Simulation summary

r²SCAN+rVV10 run on AsORh (space group Pca21) finished: electric field gradient Vzz at the As site = 24.76 10²¹ V/m², asymmetry parameter of the electric field gradient at the arsenic site = 0.15, nuclear quadrupole resonance frequency of arsenic-75 = 93.45 MHz, ⁷⁵As quadrupole coupling constant = 186.21 MHz